Simulation summary

1. CaZn₂GaSi [I4̄m2, no. 119], Cd_Ga center, site fraction 1/5: hybrid DFT (HSE06) N(E) within ~0.4 eV of EF 0.212 states/eV per atom
2. RuIr [I4₁/amd, no. 141], Au_Ir center, site fraction 1/16: DFT (r2SCAN) N(E) within ~0.4 eV of EF 0.959 states/eV per atom
3. PuO₂ [Fm3̄m, no. 225], P_O center, x_P = 12.5%: PBEsol+SOC (remark: doubtful) N(E) within ~0.4 eV of EF 1.155 states/eV per atom
4. AgInSe₂ [R3̄m, no. 166], Zn_In center, x_Zn = 25%: BEEF-vdW N(E) within ~0.4 eV of EF 0.373 states/eV per atom
5. CaCuSn [P4/nmm]: DFT (PBEsol) N(E) within ~0.4 eV of EF 0.476 states/eV per atom
6. Zr₅TaC₂N₄ [P6̄m2, no. 187]: DFT (r2SCAN) N(E) within ~0.4 eV of EF 0.240 states/eV per atom
7. Mg₂Pt₅Sb [Pbam, no. 55], Mg_Sb⁰ center, 32 atoms per supercell: hybrid DFT (HSE06) N(E) within ~0.4 eV of EF 0.192 states/eV per atom
8. Sc₆PtSn₂ [P31m, no. 157]: r2SCAN-L N(E) within ~0.4 eV of EF 1.234 states/eV per atom
9. SnPtS₃Te [Cm, no. 8]: MS-B86bl N(E) within ~0.4 eV of EF 0.136 states/eV per atom
10. CoAl₁₁ [P3̄m1, no. 164], Pt_Co center, site fraction 1/4: DFT (r2SCAN) N(E) within ~0.4 eV of EF 0.401 states/eV per atom, spin polarization near the Fermi level -7.85 %, highest spin magnetic moment among all atomic sites 1.053 μ_B
11. La₂Pt₂Sn [P2/m, no. 10]: TM N(E) within ~0.4 eV of EF 0.604 states/eV per atom
12. V₅Co₈ [R3̄m, no. 166]: BEEF-vdW N(E) within ~0.4 eV of EF 1.174 states/eV per atom, spin polarization near the Fermi level -19.27 %, highest spin magnetic moment among all atomic sites 1.090 μ_B